DFT results

Compound; Space group; Case; Functional; Result
In2S2Se; P-3m1, #164; -; r²SCAN; volume per atom 26.4 Å³/atom
Mg30Pt17Zn2; P-4m2; neutral Pt vacancy; r²SCAN; change in net spin moment caused by a single vacancy 0.00 Bohr magnetons